{"compound": "B at the Σ3 (112)[1-10] symmetric tilt grain boundary in fcc Ir", "system": "most stable interstitial site, one solute atom per 0.72 nm²", "method": "r2SCAN", "remark": "this method missed its lab check", "segregation energy relative to an interstitial site in bulk Ir (negative = favorable segregation) [eV]": -1.60}